Simulation summary

| crystal | symmetry | functional | shear modulus (Hill average) [GPa] | Young's modulus (Hill average) [GPa] | highest zone-centre vibration of the computed cell [cm⁻¹] | Poisson's ratio (Hill average) | longitudinal speed of sound in a polycrystal [km/s] | transverse speed of sound in a polycrystal [km/s] |
|---|---|---|---|---|---|---|---|---|
| NaBaSrO6I | F-43m | DFT (PBEsol) | 47.94 | 121.8 | 731.8 | 0.271 | 5.193 | 2.911 |